LaRuIrP2 (P4/nmm, No. 129), (100) slab, t_film = 4.2 Å by HSE06 hybrid DFT → work function 3.63 eV
MoPt3 (Pmmm, No. 47), (110) slab, t_film = 9.0 Å by HSEsol → work function 5.52 eV
HfTi2Si2 (P4/mbm), (101) surface, 10.5 Å film by r2SCAN meta-GGA → work function 3.70 eV
MgTiIrGa (F-43m, No. 216), (110) slab, t_film = 10.9 Å by GAM → work function 3.83 eV
MgSc4AgZn2 (R-3m, No. 166), (11-20) slab, t_film = 7.2 Å by DFT (PBEsol) → work function 3.90 eV
La2Pt6Zn (P-3m1, No. 164), (0001) slab, t_film = 18.2 Å by HSE06 hybrid DFT (remark: doubtful) → work function 4.78 eV
LaIrZn (P-6m2), (11-20) surface, 4.3 Å film by DFT-LDA → work function 3.26 eV
In6Sn (R-3, No. 148), (11-20) slab, t_film = 14.0 Å by r2SCAN meta-GGA → work function 3.97 eV
MgLa2Cu2 (P4/mbm, No. 127), (101) slab, t_film = 3.5 Å by vdW-DF-C09 → work function 2.34 eV
Sc7Rh2Se2 (Imm2, No. 44), (010) slab, t_film = 21.0 Å by HISS → work function 3.60 eV
Sc3HfPd4 (R-3m, No. 166), (11-20) slab, t_film = 6.9 Å by r2SCAN meta-GGA → work function 3.65 eV
MnCo4 (I4/m), (110) surface, 3.9 Å film by DFT (PBEsol) → work function 4.55 eV
ScGeSe3 (Cmc21, No. 36), sheet, 2 layers thick by HSE06 hybrid DFT (remark: doubtful) → work function 5.63 eV
filled beta-Mn-type Mo3Pd2N, (001) slab, t_film = 10.2 Å by DFT (PBEsol) → work function 4.46 eV
Ag2Cu (P4/nmm), (110) surface, 8.0 Å film by DFT-LDA → work function 4.85 eV
Nb2S (C2/m), (100) surface, 6.8 Å film by DFT (PBEsol) → work function 3.95 eV
RbCuF3, (100) film, about 12 Å thick by r2SCAN meta-GGA → work function 6.06 eV
Cr2Rh3Zn (P4/mmm, No. 123), (101) slab, t_film = 11.3 Å by v2-sregTM (remark: doubtful) → work function 4.38 eV
La6GaSb2, (10-10) film, about 15 Å thick (on the ordered crystal's own axes), with Lu for the outermost La by HISS → work function 3.03 eV
Ni5Ga6 (Immm), (001) surface, 11.9 Å film by HSE06 hybrid DFT → work function 4.71 eV
Sc5SiSe4 (I4/m, No. 87), (100) slab, t_film = 4.3 Å by HSEsol (remark: doubtful) → work function 3.22 eV
ZrPd6Au2 (C2/m), (100) surface, 4.2 Å film by r2SCAN meta-GGA → work function 5.09 eV
V3Ir (Fm-3m, No. 225), (110) slab, t_film = 10.5 Å by optB88-vdW → work function 4.45 eV
V7Mo2 (C2/m), (001) surface, 8.5 Å film by r2SCAN+rVV10 → work function 3.82 eV
Mo2PtC (P-3m1, No. 164), (10-10) slab, t_film = 7.5 Å by v2-sregTM → work function 4.32 eV
NbRh (P21/m, No. 11), (010) slab, t_film = 9.1 Å by DFT-LDA → work function 4.82 eV
IrIn2O6 (Pnnm, No. 58), (001) slab, t_film = 8.7 Å by r2SCAN+D3(BJ) → work function 5.01 eV
TiVSn (I4/mmm, No. 139), (001) slab, t_film = 14.3 Å by HSE06 hybrid DFT → work function 4.13 eV
W5Mo (C2/m, No. 12), (100) slab, t_film = 9.5 Å by DFT (PBEsol) (remark: doubtful: this method may have relaxed the cell to another structure than the given one) → work function 4.30 eV
CaIr2B2, (010) film, with a thickness of about 9 Å by HSE06 hybrid DFT → work function 4.54 eV
Sc3CoIn (P63/mmc, No. 194), (10-10) slab, t_film = 5.9 Å by r2SCAN meta-GGA → work function 3.65 eV
Ti4IrRh (P4/mmm, No. 123), (101) slab, t_film = 5.8 Å by DFT (PBEsol) → work function 3.32 eV